Computed values

## HfTiTe6 (space group Pm)
rev-vdW-DF2 results
formation energy: -0.6 eV/atom

## ScMnCo4 (space group F-43m, cubic), lattice fixed to that of YMnCo4
SevenNet-0 (machine-learned potential) results
lowest optical phonon at the zone centre (negative if imaginary): 101.7 cm⁻¹